Computed values

| Formula | Case | Theory | Remark | Isotropic ¹³⁹La hyperfine coupling a [MHz] | Axial ¹³⁹La hyperfine coupling b (A∥ = a + 2b) [MHz] |
|---|---|---|---|---|---|
| A-lanthanum oxide | defect pair of lanthanum-site silicon and the lanthanum vacancy (Si_{La}–V_{La}), charge -1, spin 1/2, about C1 symmetry, nucleus: La with 7 O at 2.26 to 2.93 Å, 2.51 Å from the atom with the most spin | r2SCAN on HSE06 geometries | this charge is never the stable one; the isotropic part lacks core polarization | -15.8 | 2.41 |